According to r2SCAN on HSE06 geometries, a nearest-neighbor Cl$_\text{C}$–F$_\text{i}$ pair in 4H-SiC (4H polytype, charge +1, spin 1/2, on the hexagonal site of C, about C1 symmetry, nucleus: Cl with 4 Si at 2.06 to 2.55 Å and 1 F at 2.18 Å, part of the defect, 2.55 Å from the atom with the most spin) (remark: the isotropic part lacks core polarization; in a test radical the isotropic part was over 25% off the all-electron value) has a Fermi contact term for ³⁵Cl of 67.1 MHz and a ³⁵Cl dipolar hyperfine constant T (A∥ = a$_{iso}$ + 2T) of 2.45 MHz.